Simulation summary

An O atom (bonded to 3 Ga; 3.08 Å from the defect) at an O vacancy holding one H (charge +1; as H on metal; the missing O was bonded to 4 Ga; nearest metals Ga at 1.8 Å, Ga at 2.1 Å, Ga at 2.2 Å, Ga at 2.3 Å and Ga at 3.4 Å) in amorphous Ga₂O₃ (a-Ga₂O₃) was studied in LAK on r2SCAN geometries (remark: such values missed their lab check; a learned potential made the glass), where its ¹⁷O quadrupole coupling constant (C_Q) equals 5.40 MHz.